Within r2SCAN, the (001) surface of Li2Ni2H5 [P4/mmm] (remark: on the NiH2 side of (001), next to Ni) is found to have an Ea(H2* dissociation, r2SCAN) of 0.68 eV, a r2SCAN E_act for surface dissociation of H2 (gas-phase initial state) of 0.285 eV, a DFT-r2SCAN energy of side-by-side H2 dissociation products of -0.01 eV and a r2SCAN TS energy for H2 dissociation relative to the gas-phase molecule and clean surface of 0.29 eV.
Within r2SCAN, the (130) facet of orthorhombic Hf3GeN [Cmcm] (remark: on (130), next to Hf) is found to have an Ea(H2* dissociation, r2SCAN) of 0.10 eV, a DFT-r2SCAN energy of side-by-side H2 dissociation products of -1.10 eV and a r2SCAN TS energy for H2 dissociation relative to the gas-phase molecule and clean surface of -0.25 eV.
The (111) surface of Mg2ZrSn [P4/mmm] was studied in r2SCAN (remark: on (111), next to Zr), where its Ea(H2* dissociation, r2SCAN) equals 0.15 eV and its r2SCAN TS energy for H2 dissociation relative to the gas-phase molecule and clean surface equals -0.51 eV.
Within r2SCAN, the (001) surface of Ba4AuSi3 [Pmm2] (remark: on the first side of (001), next to Au and Ba) is found to have an Ea(H2* dissociation, r2SCAN) of 0.12 eV, a r2SCAN TS energy for H2 dissociation relative to the gas-phase molecule and clean surface of -0.04 eV and a DFT-r2SCAN energy of side-by-side H2 dissociation products of -0.96 eV.
The (0001) surface of RhCu6 [R-3m] was studied in r2SCAN (remark: on (0001), next to Cu), where its Ea(H2* dissociation, r2SCAN) equals 0.71 eV, its r2SCAN E_act for surface dissociation of H2 (gas-phase initial state) equals 0.333 eV, its DFT-r2SCAN energy of side-by-side H2 dissociation products equals 0.09 eV and its r2SCAN TS energy for H2 dissociation relative to the gas-phase molecule and clean surface equals 0.33 eV.
The (001) facet of scheelite-type BaWO4 [I41/a] was studied in r2SCAN (remark: on (001), next to Ba, O and W), where its Ea(H2* dissociation, r2SCAN) equals 1.49 eV, its r2SCAN E_act for surface dissociation of H2 (gas-phase initial state) equals 1.412 eV and its r2SCAN TS energy for H2 dissociation relative to the gas-phase molecule and clean surface equals 1.41 eV.
Within r2SCAN, the (130) facet of orthorhombic Zr3AlN [Cmcm] (remark: on (130), next to Zr) is found to have an Ea(H2* dissociation, r2SCAN) of 0.06 eV and a r2SCAN TS energy for H2 dissociation relative to the gas-phase molecule and clean surface of -0.38 eV.
Within r2SCAN, the (40-1) facet of monoclinic Ga2Ti7O6 [C2/m] (remark: on (40−1), next to Ti) is found to have an Ea(H2* dissociation, r2SCAN) of 0.06 eV, a r2SCAN TS energy for H2 dissociation relative to the gas-phase molecule and clean surface of -0.43 eV and a DFT-r2SCAN energy of side-by-side H2 dissociation products of -1.95 eV.
The (411) facet of tetragonal Zr4TaAl3 [I4/mcm] was studied in r2SCAN (remark: on (411), next to Ta), where its Ea(H2* dissociation, r2SCAN) equals 0.04 eV and its r2SCAN TS energy for H2 dissociation relative to the gas-phase molecule and clean surface equals -0.53 eV.
The (013) facet of orthorhombic Ba2ZnS3 [Pnma] was studied in r2SCAN (remark: on (013), next to S and Zn), where its Ea(H2* dissociation, r2SCAN) equals 1.12 eV, its r2SCAN E_act for surface dissociation of H2 (gas-phase initial state) equals 1.036 eV, its DFT-r2SCAN energy of side-by-side H2 dissociation products equals 0.72 eV and its r2SCAN TS energy for H2 dissociation relative to the gas-phase molecule and clean surface equals 1.04 eV.
Within r2SCAN, the (131) facet of orthorhombic LaGaBiSb [C2221] (remark: on the La side of (131), next to Ga, La and Sb) is found to have an Ea(H2* dissociation, r2SCAN) of 0.46 eV, a r2SCAN E_act for surface dissociation of H2 (gas-phase initial state) of 0.297 eV, a DFT-r2SCAN energy of side-by-side H2 dissociation products of -0.07 eV and a r2SCAN TS energy for H2 dissociation relative to the gas-phase molecule and clean surface of 0.30 eV.
The (100) surface of Gd3BiO3 [C2/m] was studied in r2SCAN (remark: on (100), next to Gd and O), where its Ea(H2* dissociation, r2SCAN) equals 0.45 eV, its r2SCAN E_act for surface dissociation of H2 (gas-phase initial state) equals 0.335 eV, its DFT-r2SCAN energy of side-by-side H2 dissociation products equals -0.07 eV and its r2SCAN TS energy for H2 dissociation relative to the gas-phase molecule and clean surface equals 0.33 eV.
Within r2SCAN, the (110) surface of Zr3Si [P42/n] (remark: on the second side of (110), next to Zr) is found to have an Ea(H2* dissociation, r2SCAN) of 0.04 eV, a DFT-r2SCAN energy of side-by-side H2 dissociation products of -2.11 eV and a r2SCAN TS energy for H2 dissociation relative to the gas-phase molecule and clean surface of -0.35 eV.
Within r2SCAN, the (100) facet of tetragonal Mn6FeSnN2 [P4/mmm] (remark: on the Mn2FeSn side of (100), next to Fe) is found to have an Ea(H2* dissociation, r2SCAN) of 0.03 eV and a r2SCAN TS energy for H2 dissociation relative to the gas-phase molecule and clean surface of -0.17 eV.
Within r2SCAN, the (100) facet of tetragonal CaPt2Zn4 [P42/mnm] (remark: on (100), next to Pt) is found to have an Ea(H2* dissociation, r2SCAN) of 0.38 eV, a r2SCAN E_act for surface dissociation of H2 (gas-phase initial state) of 0.283 eV, a DFT-r2SCAN energy of side-by-side H2 dissociation products of -0.17 eV and a r2SCAN TS energy for H2 dissociation relative to the gas-phase molecule and clean surface of 0.28 eV.
The (105) facet of alpha-ThSi2-type LaGe2 [I41/amd] was studied in r2SCAN (remark: on (105), next to La), where its Ea(H2* dissociation, r2SCAN) equals 0.82 eV, its r2SCAN E_act for surface dissociation of H2 (gas-phase initial state) equals 0.681 eV and its r2SCAN TS energy for H2 dissociation relative to the gas-phase molecule and clean surface equals 0.68 eV.
The (001) facet of tetragonal SrCu9Sn4 [I4/mcm] was studied in r2SCAN (remark: on (001), next to Cu), where its Ea(H2* dissociation, r2SCAN) equals 0.80 eV, its r2SCAN E_act for surface dissociation of H2 (gas-phase initial state) equals 0.715 eV and its r2SCAN TS energy for H2 dissociation relative to the gas-phase molecule and clean surface equals 0.72 eV.
Within r2SCAN, the (010) facet of orthorhombic MgTi4N5 [Immm] (remark: on (010), next to N and Ti) is found to have an Ea(H2* dissociation, r2SCAN) of 0.65 eV, a r2SCAN E_act for surface dissociation of H2 (gas-phase initial state) of 0.572 eV, a DFT-r2SCAN energy of side-by-side H2 dissociation products of 0.34 eV and a r2SCAN TS energy for H2 dissociation relative to the gas-phase molecule and clean surface of 0.57 eV.
Within r2SCAN, the (10-11) facet of trigonal SrZn2As2 [P-3m1] (remark: on (10−11), next to As and Zn) is found to have an Ea(H2* dissociation, r2SCAN) of 1.22 eV, a r2SCAN E_act for surface dissociation of H2 (gas-phase initial state) of 1.146 eV, a DFT-r2SCAN energy of side-by-side H2 dissociation products of 0.91 eV and a r2SCAN TS energy for H2 dissociation relative to the gas-phase molecule and clean surface of 1.15 eV.
The (10-14) facet of rhombohedral Y2PS [R-3m] was studied in r2SCAN (remark: on (10−14), next to Y), where its Ea(H2* dissociation, r2SCAN) equals 1.57 eV, its r2SCAN E_act for surface dissociation of H2 (gas-phase initial state) equals 1.402 eV, its DFT-r2SCAN energy of side-by-side H2 dissociation products equals 0.93 eV and its r2SCAN TS energy for H2 dissociation relative to the gas-phase molecule and clean surface equals 1.40 eV.
The (10-14) surface of La2SnAs [R-3m] was studied in r2SCAN (remark: on (10−14), next to La), where its Ea(H2* dissociation, r2SCAN) equals 0.11 eV and its r2SCAN TS energy for H2 dissociation relative to the gas-phase molecule and clean surface equals 0.00 eV.
Within r2SCAN, the (31-1) surface of Nb2NiSi2 [C2/m] (remark: on (31−1), next to Nb) is found to have an Ea(H2* dissociation, r2SCAN) of 0.13 eV, a r2SCAN TS energy for H2 dissociation relative to the gas-phase molecule and clean surface of -0.57 eV and a DFT-r2SCAN energy of side-by-side H2 dissociation products of -1.88 eV.
The (100) facet of orthorhombic Ag2CdGeS4 [Pna21] was studied in r2SCAN (remark: on (100), next to Cd and S), where its Ea(H2* dissociation, r2SCAN) equals 1.22 eV, its r2SCAN E_act for surface dissociation of H2 (gas-phase initial state) equals 1.161 eV, its DFT-r2SCAN energy of side-by-side H2 dissociation products equals 0.71 eV and its r2SCAN TS energy for H2 dissociation relative to the gas-phase molecule and clean surface equals 1.16 eV.
Within r2SCAN, the (100) facet of monoclinic ZnAs2 (remark: on (100), next to As and Zn) is found to have an Ea(H2* dissociation, r2SCAN) of 1.10 eV, a r2SCAN E_act for surface dissociation of H2 (gas-phase initial state) of 1.042 eV, a DFT-r2SCAN energy of side-by-side H2 dissociation products of 0.42 eV and a r2SCAN TS energy for H2 dissociation relative to the gas-phase molecule and clean surface of 1.04 eV.
Within r2SCAN, the (11-20) facet of rhombohedral TiCrC2 [R-3m] (remark: on (11−20), next to C and Ti) is found to have an Ea(H2* dissociation, r2SCAN) of 0.15 eV.
The (103) facet of tetragonal Y2BiO2 [I4/mmm] was studied in r2SCAN (remark: on (103), next to O and Y), where its Ea(H2* dissociation, r2SCAN) equals 0.83 eV, its r2SCAN E_act for surface dissociation of H2 (gas-phase initial state) equals 0.72 eV, its DFT-r2SCAN energy of side-by-side H2 dissociation products equals 0.37 eV and its r2SCAN TS energy for H2 dissociation relative to the gas-phase molecule and clean surface equals 0.72 eV.
Within r2SCAN, the (0001) surface of HfTa3C2 [P-3m1] (remark: on (0001), next to Ta) is found to have an Ea(H2* dissociation, r2SCAN) of 0.00 eV and a r2SCAN TS energy for H2 dissociation relative to the gas-phase molecule and clean surface of -0.62 eV.
Within r2SCAN, the (101) surface of Tl2TiO3 [Pnma] (remark: on (101), nearest to O and Tl) is found to have an Ea(H2* dissociation, r2SCAN) of 0.88 eV, a r2SCAN E_act for surface dissociation of H2 (gas-phase initial state) of 0.792 eV and a r2SCAN TS energy for H2 dissociation relative to the gas-phase molecule and clean surface of 0.79 eV.
Within r2SCAN, the (100) facet of cubic CuGa5O8 [F-43m] (remark: on (100), next to Cu and O) is found to have an Ea(H2* dissociation, r2SCAN) of 0.86 eV, a r2SCAN E_act for surface dissociation of H2 (gas-phase initial state) of 0.658 eV and a r2SCAN TS energy for H2 dissociation relative to the gas-phase molecule and clean surface of 0.66 eV.
The (001) surface of Ta11In4 [P2/m] was studied in r2SCAN (remark: on the first side of (001), next to Ta), where its Ea(H2* dissociation, r2SCAN) equals 0.04 eV, its DFT-r2SCAN energy of side-by-side H2 dissociation products equals -2.26 eV and its r2SCAN TS energy for H2 dissociation relative to the gas-phase molecule and clean surface equals -0.60 eV.
The (010) surface of Hf3CN2 [Immm] was studied in r2SCAN (remark: on (010), next to C and Hf), where its Ea(H2* dissociation, r2SCAN) equals 0.53 eV, its r2SCAN E_act for surface dissociation of H2 (gas-phase initial state) equals 0.4 eV, its DFT-r2SCAN energy of side-by-side H2 dissociation products equals 0.06 eV and its r2SCAN TS energy for H2 dissociation relative to the gas-phase molecule and clean surface equals 0.40 eV.
The (010) surface of ZnBe2S3 [Fdd2] was studied in r2SCAN (remark: on (010), nearest to S and Zn), where its Ea(H2* dissociation, r2SCAN) equals 0.96 eV, its r2SCAN E_act for surface dissociation of H2 (gas-phase initial state) equals 0.875 eV, its DFT-r2SCAN energy of side-by-side H2 dissociation products equals 0.75 eV and its r2SCAN TS energy for H2 dissociation relative to the gas-phase molecule and clean surface equals 0.88 eV.